An O atom (bonded to 4 Zn; 3.44 Å from the defect) at an O vacancy (charge +2; the missing O was bonded to 1 In and 3 Zn; nearest metals Zn at 2.1 Å, Zn at 2.1 Å, In at 2.5 Å, Zn at 2.8 Å and In at 3.3 Å) in amorphous indium zinc oxide with an atomic In:Zn ratio of 1:3 was studied in LAK on r2SCAN geometries (remark: such values missed their lab check; a learned potential made the glass), where its ¹⁷O C_Q equals -1.67 MHz.
Gallium diffusion via vacancies in cubic rhodium aluminide (RhAl) (No. 221) (on Al's site, paired with a vacancy of Al) was studied in optB86b-vdW on r2SCAN geometries (remark: the same calculation in r2SCAN missed its lab check), where its Q at fixed vacancy concentration equals 1.88 eV.
a vertically stacked bilayer of ZrSSe over HfSe2 (ZrSSe ordered Se-Zr-S from below) at the midway point between AbC AbC and AbC BcA stacking (sites lettered from the bottom, anions in capitals, strained to a common lattice) was studied in DFT (LDA) (remark: not checked against measurements; rough, as the gap is nearly or fully closed), where its ΔE relative to AbC AbC stacking equals 42.08 meV per unit cell, its interlayer spacing d (between the facing atomic planes) equals 3.039 Å and its electrostatic potential offset between vacuum plateaus (top minus bottom) equals 21.3 mV.
Within LAK on r2SCAN geometries, BAs (space group F-43m) doped with 5.7×10²⁰ cm⁻³ Mg occupying 1.56% of the B sublattice (periodic array of neutral dopants, at the undoped r2SCAN lattice, no spin-orbit coupling) (remark: not checked against measurements) is found to have a Fermi level position below the valence band maximum of 0.192 eV and a depth of E_F below the CB edge of 1.743 eV.
Within G0W0@ωB97X-D3(BJ)//ωB97X-D3(BJ), gaseous WHCl (name: chlorohydridotungsten) (remark: not checked against measurements) is found to have a BE of occupied level 1 (levels counted from the highest, degeneracies grouped) of 8.3 eV, a BE of occupied level 2 (levels counted from the highest, degeneracies grouped) of 8.9 eV, a BE of occupied level 3 (levels counted from the highest, degeneracies grouped) of 8.9 eV, a BE of occupied level 4 (levels counted from the highest, degeneracies grouped) of 11.2 eV, a BE of occupied level 5 (levels counted from the highest, degeneracies grouped) of 11.6 eV and a BE of occupied level 6 (levels counted from the highest, degeneracies grouped) of 11.9 eV.
Be migration by the vacancy mechanism in TaSi2 (P6222) (on Si's site, paired with a vacancy of Si) was studied in RPBE on r2SCAN geometries (remark: not checked against measurements; activation energies built on it missed their lab check), where its barrier to migration parallel to the (001) plane equals 0.85 eV, its upper bound on the migration barrier for three-dimensional diffusion equals 1.14 eV and its highest transition-state energy among the impurity hops, referenced to the ground-state impurity–vacancy complex equals 0.80 eV.
Within HSE06 at r2SCAN's lattice, a vacancy of Al next to interstitial H in θ-Al2O3 (C2/m) (charge -1, Cs symmetry, local vibrational mode: the only one, mainly a stretch of O-H) is found to have a ν_harm of 3693 1/cm.
Within DFT-r2SCAN, an As dangling-bond defect (backbonds to one As, one Ga and one In) with the dangling-bond As exchanged for Se, near the interface of Al2O3 on As-terminated In0.5Ga0.5As(001) (1.3 Å into the In0.5Ga0.5As from interface 2, the lower As-terminated (001) face of In0.5Ga0.5As against Al2O3) (remark: one site in one model; one charge is only metastable; the same calculation in HSE06 missed its lab check) is found to have a thermodynamic charge-state transition energy (0/-1) from the valence band top of In0.5Ga0.5As of 0.60 eV, a thermodynamic charge-state transition energy (0/-2) from the valence band top of In0.5Ga0.5As of 0.55 eV and a thermodynamic charge-state transition energy (-1/-2) from the valence band top of In0.5Ga0.5As of 0.49 eV.
Within optB88-vdW on rev-vdW-DF2 geometries, an ordered monolayer of the carboxylic acid C8H8O2 (R-COOH → RCOO* + H*, R = benzyl, H* on a surface anion) on bare monoclinic HfO2(-111) (4.58 molecules per nm², 2 per cell) (remark: not checked against measurements) is found to have a reaction energy per molecule relative to the uncoated surface and gas-phase molecules (negative = favorable) of -2.57 eV.
Within transition-state theory on PBEsol with r2SCAN+rVV10's prefactor, an isolated Ge adatom on Cu(100) (remark: the same calculation in r2SCAN+rVV10 missed its lab check on barriers) is found to have a rate constant k_hop(25 °C) per path, easiest direction of 2.0 s⁻¹, a rate constant k_hop(100 °C) per path, easiest direction of 600 s⁻¹, a rate constant k_hop(250 °C) per path, easiest direction of 390000 s⁻¹ and a rate constant k_hop(400 °C) per path, easiest direction of 1.4e+07 s⁻¹.
Within r2SCAN+rVV10, the band of the antisymmetric N-C stretch of CH3 bonded to N (one mode per cell) at the reacting site after the step SiMe3(NMe2) → SiMe3* + NMe2* on bare Si(100), with buckled dimers (p(2×2)) (1.2 nm² cell) (remark: the product may have lower forms) is found to have a d_avg of the bonds involved in the stretching mode of 1.451 Å and an interatomic force constant along the bond axis, from the Cartesian Hessian of 20.6 eV/Å².
Sc_Hf-V_O in hafnium zirconate (HfZrO4) (No. 7) (on the O site with 2 Hf + 1 Zr neighbours at a mean 2.11 Å, net spin 0 μB at charge +1 and 1 μB at charge 0) was studied in r2SCAN + one-dimensional multiphonon theory with HSE06 coupling (remark: from an extrapolated curve; near or past the s-wave limit, so it only shows fast capture; such values missed their lab check badly, and real capture can be far faster), where its direct non-radiative multiphonon capture cross-section for electrons at room temperature, defect initially in charge state +1 equals 1.6e-13 cm².
the Pt(CH2CHCH2)2 adsorbate on Pt(111) was studied in detailed balance with unit sticking on r2SCAN+rVV10//rev-vdW-DF2 (remark: the same calculation in rev-vdW-DF2 missed its lab check on binding energies), where its desorption rate constant at 200 °C, log10(k/s⁻¹) equals -21.6, its desorption rate constant at 300 °C, log10(k/s⁻¹) equals -14.6 and its desorption rate constant at 400 °C, log10(k/s⁻¹) equals -9.7.
An In atom (bonded to 5 O and 1 H; to 6 O without the defect; 2.33 Å from the defect) at an O vacancy holding one H (charge +1; as H on metal; the missing O was bonded to 2 In and 2 Ga; nearest metals Ga at 1.9 Å, In at 2.3 Å, Ga at 2.4 Å, In at 2.5 Å and Ga at 3.4 Å) in amorphous indium gallium oxide with an atomic In:Ga ratio of 3:1 was studied in LAK on r2SCAN geometries (remark: such values missed their lab check, which had only other elements; a learned potential made the glass; the structure isn't a minimum in HSE06; includes a lasting rearrangement of the glass), where its ¹¹⁵In quadrupole coupling C_Q (eQV_zz/h) equals -300 MHz.
Ca_Ga-Si_Ga in monoclinic gallia (charge +1, spin 1/2, on the Ga site with 4 O at a mean 1.84 Å and the Ga site with 6 O at a mean 2.00 Å, about C1 symmetry, nucleus: O with 3 Ga at 1.86 to 1.97 Å, 2.71 Å from the atom with the most spin) was studied in PBEsol on HSE06 geometries, where its ¹⁷O hyperfine coupling (A_xx + A_yy + A_zz)/3 equals -6.54 MHz, its anisotropic part b of the ¹⁷O hyperfine interaction (A∥ = a_iso + 2b) equals -12.5 MHz, its C_Q(¹⁷O) equals 6.03 MHz and its spin density integrated over the atom's Voronoi cell equals 0.078 electrons.
Within rev-vdW-DF2 with HSE06 band edges, interstitial Au in ScAl7N8 (Cm) (an ordered alloy, with the pure elements as reservoirs) (remark: a lower state may be missing; not checked against measurements) is found to have a formation energy with the Fermi level at midgap of 5.89 eV and a favoured charge state with the Fermi energy at the middle of the band gap of 1 e.
Within r2SCAN+rVV10//rev-vdW-DF2, the reaction Ir(MeCp)(chd)* → Ir(cyclo[C(CH2)CHCHCHCH])(chd)* + H* on Ir(211) precovered with 1.6 (MeCp) per nm² (1.82 nm² cell, chd: 1,3-cyclohexadiene) (remark: the same calculation in rev-vdW-DF2 missed its lab check on clean surfaces' barriers; an adsorbate's ring lies on the surface, and has nearly left its metal) is found to have a forward activation barrier from the adsorbed reactant of 1.05 eV.
Within rev-vdW-DF2, an ordered monolayer of the phosphonic acid C11H25O3P (R-PO(OH)2 → RPO3H* + ½ H2, R = undecyl) on bare Ni(111) substrate (3.85 molecules per nm², 1 per cell) (remark: this kind of calculation missed its lab check) is found to have a monolayer height, measured from the uncoated surface's highest atom to the molecules' highest atom with H omitted of 12.3 Å.
Within DFT-r2SCAN, a Zn atom (bonded to 4 O and 1 H; to 5 O without the defect; 2.03 Å from the defect) at an O vacancy holding one H (charge +1; as H on metal; the missing O was bonded to 2 Ga and 1 Zn; nearest metals Ga at 1.7 Å, Zn at 2.0 Å, Ga at 2.5 Å, Ga at 2.8 Å and Ga at 3.2 Å) in amorphous gallium zinc oxide with an atomic Ga:Zn ratio of 5:1 (remark: such values missed their lab check; a learned potential made the glass) is found to have a zinc-67 quadrupolar coupling C_Q of 22.1 MHz and a quadrupolar asymmetry parameter η_Q of 0.28.
An added O atom (bonded to 3 Hf at 2.03 to 2.28 Å; 5.7 Å into the amorphous HfO2 from the interface) at interstitial O (charge -2; 5.8 Å into the amorphous HfO2 from the interface) in a stack of amorphous HfO2 on amorphous InGaZnO4 was studied in PBEsol ΔSCF on HSE06 geometries (remark: atoms' shifts narrowly missed their lab check; one small model of the interface; includes a wider rearrangement of the stack; atoms move off their sites), where its O 1s CLS vs. mean BE inside defect-free a-HfO2 equals -0.45 eV, its O 1s initial-state shift with respect to the average binding energy in the interior of the amorphous HfO2 without the defect equals -0.40 eV and its O 1s CLS, screening part (ref. mean line inside defect-free a-HfO2) equals -0.05 eV.
an intact Si-O bond near the interface of nitrogen-treated SiO2 on Si(001) (0.9 Å into the amorphous SiO2 from interface 1, total charge 0, reaction: among the atoms of Si-O + H2O, a step that breaks O-H and forms Si-O and O-H) was studied in HISS (remark: one path at one site in one model; not checked against measurements), where its relative energy of the final state (zero: separated neutral site and H2O gas molecule) equals 1.57 eV.
Within DFT-HSE06, Hf_Al-S_N in aluminium nitride (AlN) (charge 0, spin 1, about C3v symmetry, nucleus: N with 4 Al at 1.93 to 1.96 Å and 1 Hf at 2.45 Å, 2.45 Å from the atom with the most spin) is found to have a principal component of A(¹⁴N) with the smallest absolute value of -0.80 MHz, a ¹⁴N A-tensor eigenvalue of intermediate magnitude of -0.80 MHz, a largest-magnitude principal value of the ¹⁴N hyperfine tensor of -2.49 MHz and a core-polarization contribution to the ¹⁴N isotropic hyperfine coupling constant of -0.35 MHz.
Ir_Zn in cubic Zn4SeS3 (No. 215) (an ordered alloy) was studied in DFT-r2SCAN (remark: this charge state isn't settled), where its Bader charge on Ir for defect charge state q = +1 equals 0.48 e.
Within HSEsol, Ca on Y's site next to Zr on Y's site in cubic Y2O3 (Ia-3) (in its lowest form at each charge) (remark: not checked against measurements) is found to have an acceptor level (−/0) above E_v of 5.47 eV, a pressure coefficient of ε(0/-1) − E_V of 16 meV/GPa and a rate of change with pressure of E_C − E_T for the (0/-1) level of 11 meV/GPa.